At the r2SCAN+rVV10 level, H₂Se on mono-H-terminated Si(100)-(2×1), both dimer atoms carrying one H each (coverage 0.85 per nm², intact) shows a closest nonbonded contact between adsorbate Se and surface H of 3.00 Å and a largest change in selenium-hydrogen bond length on adsorption of 0.003 Å. At the r2SCAN-D4//ωB97X-D3(BJ) level, the gas-phase ion-pair formation e⁻ + HN3 → N2H⁻ (as loosely held pieces) + N⁺ + e⁻ (parent molecule: hydrazoic acid) (remark: not checked against measurements) shows a thermodynamic threshold energy at 0 K of 18.57 eV. At the r2SCAN ΔSCF on r2SCAN+rVV10 geometries level, a surface Ga atom (bonded to 4 O; 1.6 Å below the surface's top heavy atom; one of 4 alike) of hydroxyl-covered β-Ga₂O₃(010) slab with 5.8 terminal and 5.8 bridging OH per nm² of surface (remark: its lab check passed, but had no case like this; its calibration, in a metal, may not carry over) shows a Ga 2p3/2 binding energy (referenced to the vacuum level, calibrated to one measured line) of 1122.52 eV. At the rev-vdW-DF2//r2SCAN+rVV10 level, the removal of one surface atom as RuBr3(g) on Br adsorbed on clean Ru(0001), coverage 15.9 nm⁻² (0.76 nm² cell) (remark: not checked against measurements; a rebuilt layer, which a real surface needn't reach; an upper bound) shows an energy required for removal at the least strongly held site found, any ligands being taken from the surface of 2.37 eV. According to RPBE at r2SCAN's lattice, the Mg-Hf pair (Mg_Si–Hf_Si) in β-Si₃N₄ (charge 0, C1 symmetry, local vibrational mode: the highest of 4, mostly of atoms other than the defect's Mg) has an ω_harm of 1196 1/cm. At the ωB97M-V//ωB97X-D3(BJ) level, gaseous Ta(OMe)3 (name: trimethoxotantalum) shows a Ta 5d contribution to the hole orbital after ionisation without geometry relaxation of 58 %, a Ta 6s contribution to the hole orbital after ionisation without geometry relaxation of 40 % and an rms radius of the orbital vacated by ionization without geometry relaxation of 1.7 Å. At the PBEsol + harmonic transition-state theory on rescaled r2SCAN geometries and vibrations level, H hopping between interstitial positions in NbAl₃ [I4/mmm] (no tunneling, in the fastest direction, within the (001) plane) (remark: not checked against measurements) shows a base-10 logarithm of the diffusivity D (m²/s) at 100 °C of -13.4, a base-10 logarithm of the diffusivity D (m²/s) at 400 °C of -10.0, a base-10 logarithm of the diffusivity D (m²/s) at 800 °C of -8.5, a diffusion Ea (local Arrhenius slope, 400 °C) of 0.55 eV and a log10 D0 (D0 in m²/s, T = 400 °C) of -5.9. According to rev-vdW-DF2, CH₃C on the Si-terminated PtSi(011) surface (axes b < a < c) (remark: the surface itself rearranges) has a q_Bader(ads) of -1.29 e, an adsorbate-induced work function change, one adsorbate per 1.58 nm² of -0.26 eV and an upper end of the adsorbate's harmonic vibrational spectrum of 2976 1/cm. According to dielectric-dependent range-separated hybrid r2SCAN, substrate-free 1L 2H-MoSe₂ with one In adatom (remark: such values missed their lab check) has a (0/1+) level relative to the valence band maximum of 1.64 eV, a (0/1+) level's depth below the conduction band minimum of 0.79 eV and a (+1/0) charge transition level relative to the vacuum level of -4.34 eV. At the RPBE on rescaled r2SCAN geometries level, a free-standing (001) nanofilm (thickness 0.63 nm) of IrSi [Pnma] (8 atomic layers, both faces Si-terminated and cut 0.89 Å above the next Ir layer, 300 K, current along [010]) (remark: not checked against measurements) shows a ballistic-limit G/W of 3.96 G₀/nm, a G_ballistic/A of 0.484 ×10¹⁵ S/m², a conductance per unit cross section relative to bulk in the ballistic limit of 0.717 and a fraction of bulk conductivity at the same constant scattering time of 0.576. At the r2SCAN+rVV10//rev-vdW-DF2 level, N₂ on Cl-precovered Rh(111) (7.0 Cl/nm²) (1.01 nm² cell) (remark: the same calculation in rev-vdW-DF2 missed its lab check on clean surfaces; the slab's lower magnetic state isn't used; it binds differently on the clean surface) shows a change in adsorbate binding energy from the clean surface (positive = weakened, negative = strengthened) of 0.64 eV. According to optB86b-vdW, a SnSe₂ bilayer with antiparallel layers shifting laterally from AbC AcB to AbC BaC stacking order (at -2% biaxial strain, sites lettered from the bottom, anions in capitals) (remark: not checked against measurements; sensitive to the choice of valence shells) has an Eb of 21.28 meV Å⁻², an energy barrier for interlayer sliding of 21.08 meV per unit cell, an area-normalised energy barrier to interlayer sliding of 1.727 meV Å⁻² and a critical shear stress for interlayer sliding of 402 MPa. At the rev-vdW-DF2//r2SCAN+rVV10 level, NH3 adsorbed on a full inhibitor layer of aniline (bound by aniline → C6H6N* + ½ H2; 2.0 per nm²) on clean (110) surface of tungsten (1.48 nm² cell) (remark: r2SCAN+rVV10 missed its lab check on layers' densities and losses; the reference surface relaxed to a lower form) shows a molecular adsorption energy, E(surface + molecule) − E(surface) − E(molecule) of -0.70 eV. At the DFT (r2SCAN) level, Si₃Ge (P-4m2) with a substitutional As concentration of 7.5×10²⁰/cm³ (6.25% of Ge lattice sites) (ordered alloy, periodic array of neutral dopants, at the undoped r2SCAN lattice, no spin-orbit coupling) (remark: the same calculation in HSE06 missed its lab check) shows a conductivity effective mass along c (pristine host, rigid-band model, same electron density) of 0.426 mₑ and an optical effective mass perpendicular to the c axis (undoped host, rigid bands, same electron concentration) of 0.453 mₑ. At the r2SCAN ΔSCF on r2SCAN+rVV10 geometries level, an N atom (bonded to 2 H and N) of intact adsorbed N2H4 on dehydrated a-SiO₂ (strained, exposed Si sites, 1.4 free OH nm⁻²) (coverage 0.69 per nm²) (remark: not checked against measurements; one small patch, and a learned potential made the glass; the surface is metastable, as it has a lower form) shows a chemical shift ΔEb of the nitrogen 1s binding energy relative to nitrogen bonded to 2 hydrogen atoms and to nitrogen in N₂H₄ vapour of 1.10 eV, an initial-state contribution to the N 1s core-level shift relative to N bonded to 2 H and N in gas-phase N₂H₄ of 2.12 eV and a relaxation contribution to the N 1s chemical shift, referenced to nitrogen bonded to 2 H and one N in the free N₂H₄ molecule of -1.02 eV. According to PBE0-D3(BJ)//ωB97X-D3(BJ), the gas-phase dissociation ZrCp(OH) → ZrCp + OH (remark: not checked against measurements; a ground state's spin is unsure) has a BDE at 0 K of 5.44 eV. According to LC-ωPBE-D3(BJ)/SMD//B3LYP-D4, Si cluster model SiH(SiH₃)₂-H undergoing Si-H oxidation by H₂SO₅ in water (3 further explicit waters, etchant at 1 mol/L, its parts already together, one-step oxidation) (remark: this method missed its lab check; B3LYP-D4 and ωB97M-V disagree, so the saddle may be misplaced) has a free energy of activation ΔG_act (25 °C, max. rise from reactants or any prior minimum) of 163.7 kJ/mol and a common logarithm of the transition-state theory (TST) rate per bond per second with 1 molar pre-associated etchant at 25 °C of -15.9. At the B2GP-PLYP-D3(BJ)//ωB97X-D3(BJ) level, the gas-phase dissociative ionization e⁻ + ZnMe(CH2tBu) → Zn(CH2tBu)⁺ + CH3 + 2 e⁻ (remark: not checked against measurements) shows a thermodynamic threshold energy at 0 K of 9.69 eV. At the PBEsol + spin-orbit coupling + Landauer transport level, a junction of two fcc Ir(111) electrodes with 12.1 Si atoms per nm² between them (listed from the bottom up, close-packed rows parallel, the two leads twinned) (remark: the same calculation in r2SCAN missed its lab check on sharp joins of pure metals; an idealized interface) shows a resistance-area product of 1.01 fΩ m², a mean probability of electron backscattering at the interface of 64.6 % and a Landauer conductance per unit area of 0.6414 ×10¹⁵ S/m². At the HSE06 on r2SCAN geometries level, an O atom (bonded to 1 In and 2 Ga; 2.60 Å from the defect) at interstitial H (charge -1; as H on metal; nearest metals In at 1.9 Å, In at 1.9 Å, Ga at 2.5 Å, Ga at 2.6 Å and In at 3.2 Å) in a-In-Ga-O (cation ratio In:Ga = 2:1) (remark: such values missed their lab check; a learned potential made the glass; usually not the lowest form at this charge; includes a lasting rearrangement of the glass) shows a ¹⁷O quadrupolar coupling constant C_Q of 5.88 MHz. According to ωB97M-V/SMD//B3LYP-D4 with no outer waters, the C₆H₅O₂⁻ anion in water (singlet, protonated at phenolic O; ligand, in any protonation state: catecholate) has a q_IAO(most negative donor atom) of -0.86 e and an IAO charge on the most positive H of 0.395 e. At the transition-state theory on ωB97M-V//r2SCAN+rVV10 level, the reaction OH* + BuCCH → C6H9* + H2O (BuCCH = 1-hexyne) on amorphous HfO₂ with 6.7 OH/nm² (1.19 nm² cell, gas at 10 Pa) (remark: not checked against measurements; one patch of a glass that a learned potential made) shows an Ea,des of the gaseous product at 250 °C (Arrhenius) of 0.82 eV and a decadic logarithm of the rate constant for release of the gaseous product from the surface in s⁻¹ at 250 °C of 8.7. According to r2SCAN+rVV10, the etch step *Mg + *OH + HCl(g) → *Mg-Cl + H2O(g) (HCl turning OH into H2O) on hydroxylated MgO(111), with 13.1 bridging OH per nm² (0.91 nm² cell) (remark: not checked against measurements) has an energy of the separated products relative to the separated reactants of -0.37 eV, an adsorbed product complex energy with respect to the isolated reactants of -0.86 eV and a desorption energy E_des of the volatile product of 0.50 eV. At the HSE06 ΔSCF on r2SCAN geometries level, a hydroxyl's O at interstitial H (charge -1; with two electrons trapped on metals) in amorphous In-Ga-Zn-O (In:Ga:Zn = 1:3:6) (remark: a learned potential made the glass; some sites may ionize in a larger cell; some sites include a lasting rearrangement of the glass; most sites are probably less stable than at charge +1) shows a 1σ scatter in ΔEB(O 1s) over 16 sites of 0.63 eV. According to HSE06 on r2SCAN geometries, an O atom (bonded to 2 In and 1 Zn; 2.88 Å from the defect) at interstitial H (charge -1; as H on metal; nearest metals In at 1.8 Å, Zn at 2.1 Å, In at 2.8 Å, Ga at 3.1 Å and Zn at 3.3 Å) in melt-quenched amorphous InGaZnO₄ (quench rate 270 K/ps) (remark: such values missed their lab check; a learned potential made the glass; usually not the lowest form at this charge; includes a lasting rearrangement of the glass) has a ¹⁷O quadrupolar coupling constant C_Q of 5.21 MHz. According to transition-state theory on rev-vdW-DF2//r2SCAN+rVV10, the reaction [C4H9O3P]H* + Hf(NMe2)4 → [C4H9O3P]Hf(NMe2)3* + HNMe2 (Hf(NMe2)4 = tetrakis(dimethylamido)hafnium) at a full inhibitor layer of butylphosphonic acid (bound by BuPO3H2 → PC4H10O3* + ½ H2; 5.6 per nm²) on clean TiN(100) (1.78 nm² cell, gas at 10 Pa) (remark: not checked against measurements; from a constrained structure, not a true saddle; with estimated vibrations) has a log10 of the reaction probability per impingement at T = 250 °C of -74.1. According to ωB97M-V/C-PCM//B3LYP-D4, the transformation of H₂O₂ plus Ge(OH)₂(SiH₃)₂ into H₂O plus Ge(OH)₂(SiH₃)(OSiH₃) under aqueous conditions (undissociated molecules at 1 mol/L in pure water, no explicit solvent) (remark: checked against only a few measurements) has a Gibbs free energy of reaction at 25 °C of -457.1 kJ/mol. At the a collision-limit estimate on CCSD(T)//PBE0-D3(BJ) level, the gas-phase reaction InEt3 → InEt2 + Et (remark: not checked against measurements) shows a log10 k∞ (s⁻¹), upper bound, 200 °C of -6.7, a log10 k∞ (s⁻¹), upper bound, 300 °C of -2.0 and a log10 k∞ (s⁻¹), upper bound, 400 °C of 1.3. According to PBEsol + Landauer transport, interstitial O at the asymmetric 35.4° grain boundary (1 -4 1)/(-11 -4 5) (Σ27) in fcc Cu (site ranked 3 of 91 from the most stable by a learned potential, 1.23 solute atoms per nm²) (remark: the same calculation in r2SCAN missed its lab check on pure metals' clean boundaries) has a solute contribution to the specific grain boundary resistance of 0.15 fΩ m², a resistance-area product of 0.318 fΩ m², a mean probability of electron backscattering at the interface of 26.5 % and a Landauer conductance per unit area of 0.8331 ×10¹⁵ S/m². According to r2SCAN+rVV10//rev-vdW-DF2, cyclo[CH(O)CHCHCHCHCH](ads) on Mo(110) (remark: the same calculation in rev-vdW-DF2 missed its lab check) has an E_form (ref. H₂O(g), CH₄(g), H₂(g)) of 4.50 eV. At the hybrid DFT (HSE06) level, wurtzite-type GaN substituted with calcium on 6.25% of the cation sites and compensating nitrogen vacancies on 2.08% of the nitrogen sites (stress-free, one quasi-random Ga45Ca3N47 cell, single domain) (remark: not checked against measurements) shows a 33 component of the piezoelectric stress tensor e of 1.03 C/m2, a 31 component of the piezoelectric stress tensor e of -0.41 C/m2, a 15 component of the piezoelectric stress tensor e of -0.29 C/m2 and an e31,f of -0.70 C/m2. According to r2SCAN+rVV10, a self-supporting (001)-cut sheet of tetragonal anatase (I41/amd) TiO₂ made up of 6 layers of cations (2×2 cell, with 3 HCl taken up on each face per 57 Å² cell) (remark: not checked against measurements; sensitive to the arrangement of H) has an average bond length in cation layer 1 from the surface with the higher vacuum level of 1.974 Å, an average bond length in cation layer 2 from the surface with the higher vacuum level of 1.943 Å, an average bond length in cation layer 3 from the surface with the higher vacuum level of 1.945 Å, an average bond length in cation layer 4 from the surface with the higher vacuum level of 1.945 Å, an average bond length in cation layer 5 from the surface with the higher vacuum level of 1.945 Å and an average bond length in cation layer 6 from the surface with the higher vacuum level of 1.968 Å.